First-principles data

Crystal & Symmetry & Method & Remark & Result & measured \\
\hline
C$_2$H$_7$N & P2$_1$/c, No. 14 & r²SCAN+rVV10 & elastically unstable & elastic constant (C46) -4.9 GPa & - \\
MnRh$_3$ & Pmmn, No. 59 & DFT-r2SCAN & - & magnetic moment 0.00 μB/atom & - \\
BaCoGe & P4/nmm & r²SCAN+rVV10 & - & largest spin moment within a sphere 1.44 μB & - \\
La2RuSe & P4mm & r²SCAN+rVV10 & - & mean Bader charge (La) 1.38 e; mean Bader charge (Ru) -1.44 e; mean Bader charge (Se) -1.33 e & - \\
N$_3$PSi & Cc, No. 9 & DFT-r2SCAN & - & electron mass (along [101]) 0.24 m_e; electron mass (along b) 2.7 m_e; electron mass (at 28° from a) 2.7 m_e & - \\
HfZr2TiCu2 & P4mm & DFT-r2SCAN & - & mean interband ε2 from 800 to 2500 nm 43 & - \\
K$_3$Po$_4$Ta & I$\bar{4}$3m, No. 217 & r²SCAN shifted to the HSE06 gap + spin-orbit coupling & - & refractive index at long wavelengths 2.67; electronic permittivity 7.10; refractive index at 589 nm 2.90; onset of direct absorption at 1 per μm 1.07 eV; theoretical onset above band gap 0.00 eV; onset of direct absorption at 10 per μm 1.87 eV & - \\
Co$_2$MgTa & P4/mmm, No. 123 & DFT-r2SCAN & - & reflectance (450 nm) 45 %; reflectance (550 nm) 50 %; reflectance (633 nm) 50 %; reflectance (650 nm) 50 % & - \\
Ir$_3$Zn$_5$ & Cmmm, No. 65 & DFT-r2SCAN & - & mean Bader basin volume (Ir) 18.6 Å³; mean Bader basin volume (Zn) 10.7 Å³ & - \\
Mg3CdO4 & Pmmm & DFT-r2SCAN & - & distance to the next valence band 0.86 eV & - \\
INpTe & Pmmn, No. 59 & r²SCAN+rVV10 & - & sizes of spin moments (with spin-orbit coupling, Np) 3.68 μB & - \\
AlGd$_3$S$_7$Zn & P6$_3$, No. 173 & DFT-r2SCAN & - & mean Bader charge (Gd) 1.98 e; mean Bader charge (Zn) 0.82 e; mean Bader charge (Al) 2.35 e; mean Bader charge (S) -1.30 e & - \\
ordered TaW$_{0.8}$Mo$_{0.2}$ & P4/mmm, No. 123 & DFT-r2SCAN & - & states at the Fermi level per eV per atom of its element (Ta 5d) 0.49; states at the Fermi level per eV per atom of its element (W 5d) 0.78; states at the Fermi level per eV per atom of its element (Mo 4d) 0.73 & - \\
cubic Br$_6$IrK$_2$ & - & r²SCAN+rVV10 & - & mean interband ε2 from 800 to 2500 nm 0.17 & - \\
KBeAsO4 & I-4 & DFT-r2SCAN & - & quadrupole coupling size (Be) 0.101 MHz; highest NQR line (Be) 0.050 MHz; field gradient Vzz (As) 0.154 ×10²¹ V/m²; field gradient's asymmetry (As) 0.00; quadrupole coupling size (As) 1.15 MHz; highest NQR line (As) 0.577 MHz & - \\
CuPO3F·2H2O & P21/c & r²SCAN+rVV10 & - & shear modulus 16.3 GPa; Young's modulus 42.3 GPa; Poisson ratio 0.29; density 2.74 g/cm³; hydrostatic bulk modulus 33.6 GPa; universal anisotropy index 2.3 & - \\
Cl$_6$InMnNa$_2$ & R3, No. 146 & DFT-HSE06 & - & theoretical band gap 0.39 eV & - \\
NbTi$_2$ & P2$_1$/m, No. 11 & DFT-r2SCAN & - & mean Bader charge (Ti) 0.44 e; mean Bader charge (Nb) -0.88 e & - \\
Ca$_6$N$_5$Ru & Cmcm, No. 63 & r²SCAN shifted to the HSE06 gap & - & refractive index at 589 nm (along a) 2.44; refractive index at 589 nm (along b) 2.47; refractive index at 589 nm (along c) 2.45 & - \\
double perovskite BiBr$_6$Cs$_2$Na & - & r²SCAN+rVV10 & - & theoretical least direct gap 3.68 eV; theoretical band gap with spin-orbit coupling 2.70 eV & - \\
AgMnCl4 & C2/c & r²SCAN+U+rVV10 & - & electron effective mass 5.60 m_e & - \\
FMnSe & P3m1, No. 156 & r²SCAN+rVV10 & - & site moments (Mn) 3.83 μB; site moments (Se) -0.28 μB; site moments (F) 0.08 μB & - \\
In4SnGeS8 & R3m & r²SCAN+rVV10 & - & bulk modulus 61 GPa & - \\
Co$_5$Ti$_6$W & Immm, No. 71 & DFT-r2SCAN & - & states at Fermi level with spin-orbit coupling 0.49 per eV per atom; cohesive energy with spin-orbit coupling 5.20 eV/atom & - \\
C17H15BrO3S & P-1 & DFT-HSE06 & - & theoretical least direct gap 4.17 eV; theoretical band gap with spin-orbit coupling 4.15 eV & - \\
FeGaO$_6$Pt & P$\bar{3}$1c, No. 163 & r²SCAN+U & - & bulk modulus 184 GPa & - \\
F$_8$LaLi$_2$Np & I$\bar{4}$, No. 82 & r²SCAN+U & - & energy above hull 49 meV/atom; density 5.52 g/cm³ & - \\
GaGeNSc$_4$ & Cmcm, No. 63 & DFT-r2SCAN & - & reflectance (450 nm) 42 %; reflectance (550 nm) 42 %; reflectance (633 nm) 48 %; reflectance (650 nm) 49 % & - \\
Fe$_2$MnSn & I4mm, No. 107 & DFT-r2SCAN & - & nearest neighbours (Fe–Mn) 2.71 Å; nearest neighbours (Fe–Sn) 2.74 Å & - \\
Cu$_4$RuSc$_5$ & P4/mmm, No. 123 & DFT-r2SCAN & - & colour CIELAB (L*) 71; colour CIELAB (a*) -2; colour CIELAB (b*) 8; colour CIELAB (C*) 8 & - \\
monoclinic Zr$_{2}$Mn$_{2}$Si$_{2}$C & C2/m & DFT-r2SCAN & - & quadrupole coupling size (Mn) 27.7 MHz; highest NQR line (Mn) 7.70 MHz; field gradient Vzz (Si) 2.76 ×10²¹ V/m²; field gradient's asymmetry (Si) 0.46; field gradient Vzz (C) -2.47 ×10²¹ V/m²; field gradient's asymmetry (C) 0.38 & - \\
Ag$_3$AsO$_4$ & R3c, No. 161 & DFT-r2SCAN & - & shear modulus 12.2 GPa; Young's modulus 34.8 GPa; Poisson ratio 0.43; density 6.63 g/cm³; hydrostatic bulk modulus 77.4 GPa; universal anisotropy index 0.70 & Ag3AsO4 (phase not stated): density 6.657 g/cm³ (298 K, cubic) \\